compound & space group & system & theory & remark & result \\
\hline
Sn$_{2}$Si$_{6}$C$_{5}$Ge$_{3}$ & Pm, monoclinic & neutral antisite germanium on the tin sublattice (GeSn) (next to 2 C), 32-site supercell & DFT (LDA) & - & near-Fermi-level density of states (DOS, window half-width ≈ 0.4 eV) 0.164 states/eV per atom \\
WInO$_{4}$ & Cmmm, orthorhombic & - & hybrid DFT (HSE06) & - & near-Fermi-level density of states (DOS, window half-width ≈ 0.4 eV) 0.110 states/eV per atom \\
Ba3Sr2Pd & Immm & In substituting for Pd, 25% In & hybrid DFT (HSE06) & - & near-Fermi-level density of states (DOS, window half-width ≈ 0.4 eV) 0.972 states/eV per atom \\
HfTa5C6 & P4/mmm & neutral Hf-on-Ta antisite (site 2 of 3), 48-atom cell & HISS & - & near-Fermi-level density of states (DOS, window half-width ≈ 0.4 eV) 0.227 states/eV per atom \\
A15 V$_{3}$Pd & - & substitutional iron on the palladium site (Fe$_{\mathrm{Pd}}$), x_Fe = 12.5% & hybrid DFT (HSE06) & - & near-Fermi-level density of states (DOS, window half-width ≈ 0.4 eV) 0.806 states/eV per atom \\
Cu3Au-type Ni$_{3}$Sn & - & substitutional calcium on the nickel site (CaNi), x_Ca = 8.33% & hybrid DFT (HSE06) & - & near-Fermi-level density of states (DOS, window half-width ≈ 0.4 eV) 0.376 states/eV per atom \\
MgPtAs & F$\bar{4}$3m, cubic & neutral magnesium vacancy (VMg), 48-site supercell & PBEsol+SOC & - & near-Fermi-level density of states (DOS, window half-width ≈ 0.4 eV) 0.415 states/eV per atom \\
HfNb$_{2}$TiO$_{8}$ & Pmm2, orthorhombic & neutral niobium vacancy (VNb) (site 1 of 2), 24-site supercell & DFT-PBEsol & - & near-Fermi-level density of states (DOS, window half-width ≈ 0.4 eV) 0.483 states/eV per atom \\
TaWSSe$_{3}$ & P$\bar{3}$m1, trigonal & neutral antisite tungsten on the tantalum sublattice (WTa), 36-site supercell & MS-PBEl & - & near-Fermi-level density of states (DOS, window half-width ≈ 0.4 eV) 0.316 states/eV per atom \\
SrCa$_{2}$Ga$_{2}$ & I4/mmm, tetragonal & - & optB88-vdW & - & near-Fermi-level density of states (DOS, window half-width ≈ 0.4 eV) 0.872 states/eV per atom \\
CsK$_{2}$OsO$_{4}$ & I$\bar{4}$m2, tetragonal & substitutional iridium on the osmium site (IrOs), site fraction 1/4 & DFT (r2SCAN) & doubtful: two programs disagree under PBEsol & near-Fermi-level density of states (DOS, window half-width ≈ 0.4 eV) 0.316 states/eV per atom; net spin magnetic moment per cell 5 Bohr magnetons; maximum local spin moment 1.034 Bohr magnetons \\
La$_{2}$Pt$_{4}$ZnGa$_{3}$ & P$\bar{4}$m2, tetragonal & neutral platinum vacancy (VPt) (site 2 of 3), 30-site supercell & DFT-PBEsol & - & near-Fermi-level density of states (DOS, window half-width ≈ 0.4 eV) 0.600 states/eV per atom \\
Hf$_{12}$ZrAl$_{3}$ & P4/mmm, tetragonal & neutral hafnium vacancy (VHf) (site 4 of 5), 32-site supercell & DFT-PBEsol & - & near-Fermi-level density of states (DOS, window half-width ≈ 0.4 eV) 0.994 states/eV per atom \\
SrIr$_{2}$Si$_{2}$ & I4/mmm, tetragonal & neutral iridium vacancy (VIr), 25-site supercell & mBEEF & - & near-Fermi-level density of states (DOS, window half-width ≈ 0.4 eV) 0.287 states/eV per atom \\
gersdorffite-P213 (nickel arsenide sulfide) & - & neutral nickel vacancy (VNi), 24-site supercell & DFT (r2SCAN) & - & near-Fermi-level density of states (DOS, window half-width ≈ 0.4 eV) 0.392 states/eV per atom \\
Zr$_{2}$Ti$_{3}$VC$_{6}$ & P4/mmm, tetragonal & substitutional tantalum on the titanium site (Ta$_{\mathrm{Ti}}$) (site 2 of 2), site fraction 1/12 & AM05 & - & near-Fermi-level density of states (DOS, window half-width ≈ 0.4 eV) 0.294 states/eV per atom \\
V3Al & Pm-3n & Mo substituting for Al, 1 in 8 & r2SCAN+rVV10 & - & near-Fermi-level density of states (DOS, window half-width ≈ 0.4 eV) 1.216 states/eV per atom; spin polarisation in the vicinity of the Fermi level -6.62 %; net spin magnetic moment per cell 7.788 Bohr magnetons; maximum local spin moment 0.278 Bohr magnetons \\
Mg10Zn3Ga3 & P-62m & - & DFT-PBEsol & - & near-Fermi-level density of states (DOS, window half-width ≈ 0.4 eV) 0.363 states/eV per atom \\
Sc3Ru2In3 & P-62m & Ga substituting for In, 1 in 9 & hybrid DFT (HSE06) & - & near-Fermi-level density of states (DOS, window half-width ≈ 0.4 eV) 0.498 states/eV per atom \\
Co$_{3}$Ni$_{4}$Al$_{7}$ & Pm, monoclinic & neutral aluminum vacancy (VAl) (site 1 of 7), 28-site supercell & DFT-PBEsol & - & near-Fermi-level density of states (DOS, window half-width ≈ 0.4 eV) 0.543 states/eV per atom \\
La$_{5}$Si$_{3}$O & P6$_{3}$/mcm, hexagonal & - & mBEEF & - & near-Fermi-level density of states (DOS, window half-width ≈ 0.4 eV) 0.505 states/eV per atom \\
Pt$_{5}$NiGeSi$_{2}$ & C2, monoclinic & neutral antisite silicon on the germanium sublattice (SiGe), 36-site supercell & hybrid DFT (HSE06) & - & near-Fermi-level density of states (DOS, window half-width ≈ 0.4 eV) 0.251 states/eV per atom \\
YZn2Ga2 & P4/nmm & - & DFT-PBEsol & - & near-Fermi-level density of states (DOS, window half-width ≈ 0.4 eV) 0.255 states/eV per atom \\
Ag$_{2}$Au$_{6}$InSb & C2, monoclinic & - & hybrid DFT (HSE06) & - & near-Fermi-level density of states (DOS, window half-width ≈ 0.4 eV) 0.222 states/eV per atom; formation energy referenced to the C2/c phases of AgAu$_{3}$Sb and AgAu$_{3}$In -6.653 meV per atom \\
WVO4 & I41md & - & r2SCAN+D3(BJ) & - & near-Fermi-level density of states (DOS, window half-width ≈ 0.4 eV) 0.351 states/eV per atom \\
CdI2-type zirconium(IV) telluride & - & - & vdW-DF3-opt2 & - & near-Fermi-level density of states (DOS, window half-width ≈ 0.4 eV) 0.317 states/eV per atom \\
Ca$_{2}$Mg$_{6}$Y & P6/mmm, hexagonal & neutral magnesium vacancy (VMg), 27-site supercell & DFT (LDA) & - & near-Fermi-level density of states (DOS, window half-width ≈ 0.4 eV) 0.812 states/eV per atom \\
CaPt$_{4}$Au$_{8}$ & C2/m, monoclinic & neutral gold interstitial (Au$_{\mathrm{i}}$), 26-site supercell & DFT-PBEsol & - & near-Fermi-level density of states (DOS, window half-width ≈ 0.4 eV) 0.438 states/eV per atom \\
Mg$_{4}$IrPtSi$_{2}$ & P$\bar{6}$m2, hexagonal & neutral silicon vacancy (VSi) (next to 3 Pt), 32-site supercell & vdW-DF3-opt1 & - & near-Fermi-level density of states (DOS, window half-width ≈ 0.4 eV) 0.274 states/eV per atom \\
ZrIr2Pt & P4/mmm & - & r2SCAN+rVV10+SOC & - & near-Fermi-level density of states (DOS, window half-width ≈ 0.4 eV) 0.490 states/eV per atom \\
Nb$_{4}$Cu$_{8}$Al$_{3}$Ga & I4/mmm, tetragonal & - & DFT-PBEsol & - & near-Fermi-level density of states (DOS, window half-width ≈ 0.4 eV) 0.527 states/eV per atom; formation energy referenced to the P4/mmm phases of NbCu$_{2}$Al and NbCu$_{2}$Ga -1.008 meV per atom \\
AgTeCl$_{6}$ & Fm$\bar{3}$m, cubic & - & DFT-PBEsol & - & near-Fermi-level density of states (DOS, window half-width ≈ 0.4 eV) 0.158 states/eV per atom \\